Calculated properties

| Crystal | Space group | Case | Functional | Remark | Result |
|---|---|---|---|---|---|
| HfCsO2F | Pmma | - | r2SCAN+rVV10 | - | formation energy from the elements -3.35 eV per atom |
| Ta$_{2}$Mn$_{4}$O$_{9}$ | P-3c1 | - | r2SCAN meta-GGA | - | magnetic moment 0.00 μ_B/atom |
| YIrBe | Pnma | - | r2SCAN meta-GGA | - | bulk modulus 113 GPa |
| InIrSr | Pnma | spin polarisation off | r2SCAN meta-GGA | - | shear modulus 30 GPa; Young's modulus 79 GPa |
| K$_{2}$SiP$_{2}$ | Ibam | - | HSEsol | - | magnetic moment 0.00 μ_B/atom |
| SbAsS3 | P21/c | - | HSE06 hybrid DFT | - | calculated E$_{g}$^dir 2.69 eV |
| DyLi$_{5}$S$_{4}$ | R3m | - | r2SCAN meta-GGA | 4f levels left out | calculated E$_{g}$^dir 2.65 eV |
| WMnCl$_{5}$ | P2 | - | r2SCAN+U | - | magnetic moment 0.00 μ_B/atom |
| Ge$_{2}$As$_{2}$Se$_{5}$ | P-3m1 | - | r2SCAN+rVV10 | - | ρ$_{calc}$ 5.65 g/cc; decomposition energy (negative if stable) 97 meV per atom; cohesive energy per atom 3.21 eV per atom |
| Li3CrF6 | P-4n2 | - | r2SCAN+U | - | formation energy from the elements -3.12 eV per atom |
| LiCsCl$_{2}$ | P4/nmm | - | optB86b-vdW | - | calculated bandgap energy 5.26 eV |
| Co$_{4}$Cs$_{3}$O$_{8}$ | P-4 | - | r2SCAN+U | - | calculated E$_{g}$^dir 1.51 eV |
| Fe2Co2RhIr3 | P4mm | - | r2SCAN meta-GGA | - | mean atomic volume 12.8 Å³ per atom |
| K2RuNbO6 | Imma | - | r2SCAN meta-GGA | - | ρ$_{calc}$ 4.26 g/cc; cohesive energy per atom 5.18 eV per atom |
| AgTcCl6 | C2 | - | HSE06+D3 | - | maximum local magnetic moment 1.90 μ_B; μ_0M_s 0.13 T; magnetic energy difference ΔE = E$_{other}$ − E$_{FM}$ (lowest-energy other order) 24 meV per magnetic atom |
| BaCaMn2O6 | P31c, trigonal | - | r2SCAN+U | - | mean atomic volume 12.1 Å³ per atom |